{"formula": "second intermediate in Si–O bond cleavage of Si(OSiH3)2F-OSiH3 (SiO2 cluster model) by H3PO4 in water", "case": "3 further explicit waters, etchant at 1 mol/L, associative path; at this point: adduct", "xc": "ωB97M-V/SMD//B3LYP-D4", "Si–O(leaving group) Wiberg bond index": 0.36, "IAO charge on the central Si atom [e]": 1.93, "q_IAO(leaving O) [e]": -0.85}
{"formula": "gaseous ZnH(OH)", "case": "name: hydrido(hydroxo)zinc", "xc": "PBE0-D3(BJ)//ωB97X-D3(BJ)", "remark": "not checked against measurements; the ion is at best metastable", "adiabatic electron affinity (AEA) [eV]": -0.09, "anion VDE [eV]": 0.59}
{"formula": "a-SiCN:H (39 at.% H, Si36N22C28H54)", "case": "reaction Si-C + HF → Si-F + H-C of one molecule with one Si-C bond, product of attack on Si bonded to 2 N and 2 C, at one 1.92 Å bond chosen for a low-energy TS, the leaving C linked to 1 H and 3 Si with angles of 93°, 102° and 146° to that bond", "xc": "r2SCAN+rVV10", "remark": "the glass is a bond-switching model", "atoms-in-molecules (AIM) charge on the Si undergoing attack [e]": 3.02, "leaving C Bader charge [e]": -1.46, "net atomic charge of the molecule's F from Bader analysis [e]": -0.87, "atoms-in-molecules (AIM) net charge of the transferred hydrogen [e]": 0.06}
{"formula": "SiO2(101) (α-cristobalite, single SiOH: 4.9 nm⁻²)", "case": "surface O atom (bonded to Si, and to Si of the adsorbate; 0.3 Å below the adsorbate-free surface's top heavy atom) beside the adsorbed product of the step O-SiMe3* + O3 → O-SiMe2(CH2-OOOH)* (earlier: SiMe3(NMe2) binds at O-H and loses NMe2 as HNMe2), adsorbed at an areal density of 0.61/nm²", "xc": "r2SCAN+rVV10", "remark": "the product may have lower forms", "oxygen–silicon bond length [angstrom]": 1.61, "O–Si(ads) bond length [angstrom]": 1.65}
{"formula": "Ga0.75Sc0.25N with 4.17% cation-site In doping in the layered-hexagonal (h-BN-type) phase, layers held planar", "case": "cell and ions relaxed to zero stress, single Ga34Sc12In2N48 SQS cell", "xc": "r2SCAN+rVV10", "remark": "not checked against measurements", "unit-cell parameter a [angstrom]": 3.430, "unit-cell parameter c [angstrom]": 4.592}
{"formula": "SiI2CH3* → CH3* + SiI2* on the Si-terminated C49-TiSi2(021) surface (a < c < b)", "xc": "optB88-vdW//rev-vdW-DF2", "remark": "the same calculation in rev-vdW-DF2 missed its lab check; further bonds break past the saddle", "forward activation barrier from the adsorbed reactant [eV]": 1.68}
{"formula": "gas-phase reaction InMe2(SiMe3) → InMe2 + SiMe3", "xc": "ωB97M-V//PBE0-D3(BJ)", "remark": "not checked against measurements", "bond dissociation enthalpy, ΔH_298 [kJ/mol]": 262.0, "reaction Gibbs free energy at 298 K and 1 bar [kJ/mol]": 215, "reaction Gibbs free energy at 500 K and 1 bar [kJ/mol]": 181, "reaction Gibbs free energy at 700 K and 1 bar [kJ/mol]": 147}
{"formula": "hydrogen interstitial (H_i) in a-InGaZnO4 quenched at a rate of 3 K/ps", "case": "168-atom supercell, sample 3", "xc": "HISS + transition-state theory with r2SCAN prefactors", "remark": "a learned potential made the glass; the activation energy is too high, to judge by measurements", "activation energy E_a for diffusion of the defect with charge +1 between 100 and 400 °C [eV]": 1.16, "log₁₀(D₀ / cm² s⁻¹) for charge state +1, 100–400 °C": -1.9}
{"formula": "MgO in the rock-salt structure", "case": "R-3m film in (111) orientation, strained -1% along both in-plane directions, a ≤ b ≤ c in the pseudocubic basis", "xc": "DFT-PBEsol", "remark": "the same calculation in r2SCAN+rVV10 missed its lab check; r2SCAN+rVV10 missed a lab check of how strain shifts anatase's soft mode", "soft-mode frequency ω_s in the a direction [1/cm]": 406, "soft phonon frequency for polarization along b [1/cm]": 406, "soft phonon frequency for polarization along c [1/cm]": 406, "fractional soft-mode contribution to ε_ion along a": 0.67, "b-axis soft-mode contribution normalized to the b-axis ionic dielectric constant": 0.67, "Δε_soft/ε_ion along c": 0.67}
{"formula": "perovskite-type SrTiO3 in which hafnium replaces 2 of the titanium atoms in 8 formula units", "case": "stress-free SQS, single configuration, sp. gr. Cc, pseudocubic c ≥ b ≥ a", "xc": "PBEsol on r2SCAN+rVV10 geometries", "remark": "not checked against measurements; functionals give different space groups", "site-averaged aa component of the Sr Born effective charge tensor [e]": 2.55, "avg. Sr Born effective charge (BEC, bb component) [e]": 2.55, "⟨Z*_cc⟩ of Sr [e]": 2.52, "site-averaged aa component of the Hf Born effective charge tensor [e]": 6.53, "avg. Hf Born effective charge (BEC, bb component) [e]": 6.53, "⟨Z*_cc⟩ of Hf [e]": 5.80}
{"formula": "bare Rh(111)", "case": "N atom (in C2H6N; bonded to 2 C, and to 2 Rh of the surface) of reacted Ta(NMe2)5 (split into C8H24N4Ta (on Rh) and C2H6N (on Rh)), coverage 1.01 per nm²", "xc": "PBEsol ΔSCF on r2SCAN+rVV10 geometries", "remark": "its lab check passed, but had no case like this; other products may be lower", "E_B(N 1s) (E_F = 0, calibrated to one experimental line) [eV]": 398.69}
{"formula": "(2×1) Si0.5Ge0.5(100) with one hydrogen atom chemisorbed on each atom of the surface dimers", "case": "etch step (*Ge)2(*GeH)SiF + HF(g) → (*Ge)(*GeH)SiF2 + *GeH (HF breaking the Si-Ge back bond), fourfold-coordinated Si, initially 1.61 Å from F and 2.38/2.39/2.45 Å from its Ge neighbors, 2.39 Å bond dissociates, 1.22 nm² simulation cell", "xc": "r2SCAN+rVV10", "remark": "its k-points omit Γ, so the gap may be too wide; one random arrangement of the alloy", "highest occupied orbital energy of the initial slab on the absolute vacuum scale [eV]": -5.23, "E_LUMO − E_vac of the slab before reaction [eV]": -3.58}